Zn2SSe [P-4m2], -0.75% biaxial strain in the (110) plane; PBE+D3(BJ); hole mass (harmonic mean over directions) 0.330 m_e; energy relative to the unstrained cell 0.626 meV/atom; mean in-plane stress, positive in tension -0.620 GPa